A surface Mo atom (bonded to 10 Mo, and to 3 C of the adsorbate; 0.1 Å above the adsorbate-free surface's top heavy atom) beside the adsorbed product of the step CoCp2 → Co(C5H5)* + C5H5* on clean Mo(110) surface (at a coverage of 0.89/nm²) was studied in PBEsol ΔSCF on r2SCAN+rVV10 geometries (remark: its lab check passed, but had no case like this; the product may have lower forms), where its Mo 3d5/2 BE (vs. E_F, one-point calibration to experiment) equals 227.78 eV and its Mo 3d5/2 chemical shift referenced to the substrate's own Mo 3d5/2 line equals -0.11 eV.